Computed values

Compound & Symmetry & System & Method & Remark & Result \\
\hline
a-Ga$_{2}$O$_{3}$ & - & O atom (of a hydroxyl; neighbours Ga at 1.96 Å (which has 5 O), Ga at 2.12 Å (4 O); H at 0.967 Å; 0.97 Å from the defect) at interstitial H (charge -1; as a hydroxyl; nearest metals Ga at 2.4 Å, Ga at 2.7 Å, Ga at 3.6 Å, Ga at 3.7 Å and Ga at 3.7 Å) & r2SCAN & such values missed their lab check; a learned potential made the glass; metals trap two of the electrons, and in HSE06 such forms are almost never as stable as charge +1 & quadrupole coupling C_Q of ¹⁷O -7.37 MHz; field-gradient asymmetry η 0.51 \\
GaAl$_{7}$N$_{8}$ & #8 & Y atom occupying a Ga lattice site, alloy with an ordered atomic arrangement & r2SCAN & - & unpaired electrons (charge +1) 1; unpaired electrons (charge 0) 0.0 \\
Si(100)(2×1)-H, one H atop each dimer atom & - & etch step H2O2(g) → H2O (near the surface, with no covalent bond to it) + O (on its neighbour Ge and a further Si), with the surface's Ge-Si parted (the first reaction of H2O2 near the Si-Ge back bond of (*Ge)(*Si)(*SiH)SiH; Ge in place of one of the site's Si neighbours), 1.18 nm² supercell & transition-state theory on RPBE//r²SCAN+rVV10 & r2SCAN+rVV10 missed its lab check on barriers; another bond may react more easily & log10 of the rate of crossing the barrier in s⁻¹ (from the gas at 1 Torr, per free site, 25 °C) -14.7; log10 of the rate of crossing the barrier in s⁻¹ (from the gas at 1 Torr, per free site, 250 °C) -7.4; log10 of the rate of crossing the barrier in s⁻¹ (from the gas at 1 Torr, per free site, 600 °C) -3.4 \\
ZnO (wurtzite), Be content 25% of cation sites & - & (0001) thin film under 0% biaxial strain, one quasirandom Zn$_{36}$Be$_{12}$O$_{48}$ supercell, monodomain state & r²SCAN+rVV10 & - & clamped-ion piezoelectric constant e33 -0.65 C/m²; internal-strain part of the piezoelectric constant e33 1.77 C/m²; clamped-ion elastic constant C33 351 GPa \\
hydroxylated w-ZnO(0001) with a bridging OH coverage of 5.6 nm⁻² & - & surface Zn atom (bonded to 5 O; 1.1 Å below the surface's top heavy atom; one of 6 alike) & PBEsol ΔSCF on r²SCAN+rVV10 geometries & the slab has an unscreened polarization field; its calibration, in a metal, may not carry over & core-level Zn 2p3/2 binding energy (from the vacuum level, calibrated to one measured line) 1024.43 eV \\
MoF6 adsorbed on bare RuO2(110) & - & coverage 0.85 per nm², reacted: split into MoOF4 (with O from the surface, on Ru) and 2 × F (on Ru), 2 Mo-F bonds opened & r²SCAN+rVV10 & this method missed its lab check; the slab's magnetism is unchecked; the slab's magnetism is probably much exaggerated; other products may be lower & reactive adsorption energy from the gas (negative if exothermic) -2.41 eV \\
bixbyite In2O3 & Ia-3 & H on O's site, charge +1, no free-carrier scattering, 1e20 defects/cm³ & r²SCAN + T-matrix and Boltzmann transport & this method missed its lab check on dopants that give free carriers; the defect's scattering is probably a little low; rough, as an atom is too loosely held to be harmonic & mean phonon-defect scattering rate from the force-constant change alone (0.5 THz) 0.12 ns⁻¹; mean phonon-defect scattering rate from the force-constant change alone (1 THz) 2.8 ns⁻¹; mean phonon-defect scattering rate from the force-constant change alone (1.5 THz) 42 ns⁻¹; mean phonon-defect scattering rate from the force-constant change alone (2 THz) 76 ns⁻¹; mean phonon-defect scattering rate from the force-constant change alone (3 THz) 48 ns⁻¹; mean phonon-defect scattering rate from the force-constant change alone (4 THz) 57 ns⁻¹ \\
Cl substituting for one Sc atom at a depth of 2.6 Å in Al/Sc-terminated Al$_{3}$Sc(111) & - & off-site relaxation of Cl & rev-vdW-DF2 & this method missed its lab check on pure metals & substitution energy (Cl taken from gaseous HCl minus ½ H2, Sc returned to solid Sc) 2.79 eV; segregation energy (from the like site 4.9 Å deep, negative if this site is favored) -1.21 eV \\
gas-phase reaction Sc(guan)3 → Sc(guan)2 + guan & - & guan: N,N'-diisopropyl-2-dimethylamidoguanidinato & a collision-limit estimate on r²SCAN-D4//PBE0-D3(BJ) & not checked against measurements; the functionals disagree widely & log10 of an upper bound on the high-pressure rate constant in s⁻¹ (200 °C) -23.9; log10 of an upper bound on the high-pressure rate constant in s⁻¹ (300 °C) -15.6; log10 of an upper bound on the high-pressure rate constant in s⁻¹ (400 °C) -9.8 \\
bare Cu(111) & - & reaction Ta(NMe2)5 → Ta(NMe2)4* + NMe2* (Ta(NMe2)5 = pentakis(dimethylamido)tantalum) at a full inhibitor layer of butanethiol (bound by BuSH → C4H9S* + ½ H2; 6.1 per nm²), less one molecule per cell,, 1.48 nm² cell & r²SCAN+rVV10 & not checked against measurements; a surface atom is drawn up, over an unknown barrier; an unconfirmed saddle & transition-state energy (relative to the separated reactants) 2.65 eV; activation barrier (from the adsorbed state) 3.25 eV; shift of the transition-state energy by the inhibitor (inhibited less uninhibited surface, each at its best site) 2.74 eV \\
*C$_{2}$H$_{5}$ → *CH$_{3}$ + *CH$_{2}$ on the Al-terminated (110) facet of Al$_{3}$Ta & - & - & rev-vdW-DF2 & this method missed its lab check & activation barrier from the adsorbed reactant 2.00 eV \\
Al & #225 & N hopping between interstitial positions, in 1 bar NH$_{3}$ + 1 bar H$_{2}$, dilute limit assumed, compound phases excluded & RPBE + harmonic transition-state theory on rescaled r²SCAN geometries and vibrations & the same calculation in r2SCAN missed its lab check on diffusivities; beyond the dilute limit, so only a formal value & log10 of the permeability in atoms/(m s) (100 °C) 9.6; log10 of the permeability in atoms/(m s) (400 °C) 16.2; log10 of the permeability in atoms/(m s) (800 °C) 19.4 \\
3C-SiC & - & Ca atom occupying a Si lattice site, chemical potentials referenced to the elemental phases & HSE06 & not checked against measurements & formation energy with Fermi level in mid gap 6.64 eV; most stable charge with Fermi level in mid gap 0.00 e; formation energy with Fermi level at valence band top (charge +1) 5.93 eV; formation energy with Fermi level at valence band top (charge 0) 6.64 eV; formation energy with Fermi level at valence band top (charge -1) 7.88 eV; formation energy with Fermi level at valence band top (charge -2) 9.62 eV \\
amorphous Si$_{3}$N$_{4}$ surface with 4.3 NH$_{2}$ nm⁻² and 4.3 NH nm⁻² & - & reaction N-H* + PCl3 → N-PCl2* + HCl, surface cell area 1.16 nm² & rev-vdW-DF2//r²SCAN+rVV10 & not checked against measurements; its edge-sharing tetrahedra may be unusually reactive; one patch of a glass that a learned potential made; the adsorbed by-product has given its proton to another atom; the slab has a lower form & reaction energy (from the separated reactants to the adsorbed products) -1.90 eV; desorption energy of the gaseous product 1.25 eV \\
AlMe2Cl adsorbed on fluorinated bixbyite Y2O3(111), with 3.1 bridging F per nm² & - & non-dissociative adsorption, θ = 0.52 nm⁻² & r²SCAN+rVV10 & not checked against measurements & adsorption energy (against half a free [AlMe2Cl]2 molecule) -2.31 eV \\
2H-WSe2 & P63/mmc & N on Se's site & r²SCAN+rVV10 with HSE06 band edges & this method missed its lab check & transition level above valence band (0/-1) 0.28 eV; transition level below conduction band (0/-1) 1.22 eV \\
bare α-MoO3(010) & - & ligand transfer O* + BBr3 → O-BBr2* + Br*, which hands Br to a top Mo atom (originally bonded to 6 O), 1.29 nm² cell & r²SCAN+rVV10 & the saddle covers only a later part of the step; the slab may be too thin & zero-point correction to the transition-state energy (relative to the separated reactants) 0.01 eV \\
MgO & Fm-3m & Au on Mg's site, charge +1, 2 unpaired electrons, no free-carrier scattering, 1e20 defects/cm³ & HSE06 (partly with r²SCAN force constants) + T-matrix and Boltzmann transport & the same calculation in r2SCAN missed its lab check on dopants that give free carriers; the defect's scattering is probably a little low; leaves out scattering by the defect's spin or reorientation & reduction of the lattice thermal conductivity at 300 K 32 %; added thermal resistivity at 300 K 8.4 m K/kW \\
BaH + H⁺ + 2e⁻ channel in the electron ionization of gas-phase BaH$_{2}$ & - & - & B2GP-PLYP-D3(BJ)//ωB97X-D3(BJ) & not checked against measurements & thermochemical threshold energy at 0 K 15.84 eV \\
gaseous SiHFI2 & - & name: fluorodiiodosilane & ωB97M-V//ωB97X-D3(BJ) & - & vertical ionization energy 9.80 eV; adiabatic ionization energy 9.53 eV \\
non-crystalline SiO$_{2}$ with 4.1 surface OH groups per square nanometer & - & reaction O-H* + HfCpCl3 → O-HfCl3* + CpH (HfCpCl3 = trichloro(cyclopentadienyl)hafnium) at a full inhibitor layer of acetic acid (bound by AcOH + OH* → C2H3O2* + H2O; 3.4 per nm²), less one molecule per cell,, surface cell area 1.45 nm² & optB88-vdW//r²SCAN+rVV10 & not checked against measurements; one patch of a glass that a learned potential made; the slab has a lower form & transition-state energy (relative to the separated reactants) 0.27 eV; activation barrier (from the adsorbed state) 1.29 eV; shift of the transition-state energy by the inhibitor (inhibited less uninhibited surface, each at its best site) 0.36 eV; reaction energy (from the separated reactants to the adsorbed products) -1.20 eV; reaction energy (from the separated reactants to the separated products) -0.79 eV \\
ZrO$_{2}$ (Pca2₁) doped with Si at 3.12% of the cation sublattice & - & stress-free, one Zr$_{31}$SiO$_{64}$ SQS, monodomain, 1 = long axis, 3 = polarization direction with fluorite as the nonpolar reference & LDA & not checked against measurements & piezoelectric constant d33 -3.4 pm/V; piezoelectric constant d31 -1.8 pm/V; piezoelectric constant d32 -3.0 pm/V; piezoelectric constant d15 -3.2 pm/V; piezoelectric constant d24 12.6 pm/V; piezoelectric constant d33,f of a clamped film (along c) -4.96 pm/V \\
polar o-phase (Pca21) HfO$_{2}$ (110) film with 8 layers of metal ions and vacuum on both sides & - & unpassivated film, in-plane lattice biaxially strained by -3%, c is the polar axis & r²SCAN+rVV10 & not checked against measurements; it may have no barrier to the lower form; only metastable & surface stress along the cell's 4.89 Å edge (positive if tensile) -3.70 N/m; surface stress perpendicular to the cell's 4.89 Å edge (positive if tensile) 0.95 N/m; magnitude of the shear surface stress along the cell's 4.89 Å edge 0.01 N/m \\
amorphous AlN & - & reaction Al-N + NH3 → Al-NH2 + H-N of one molecule with one Al-N bond, at one 1.86 Å bond picked for a low transition state, with the attacked Al bonded to 4 N, and the leaving N to 4 Al at angles of 86°, 107° and 162° to the bond & PBE0-D3(BJ) on r²SCAN+rVV10 geometries & not checked against measurements; a learned potential made the glass; other bonds change too; the search is unsure in glasses with a metal & energy of the molecule beside the bond before it reacts (relative to the free gas and the empty glass) -0.33 eV \\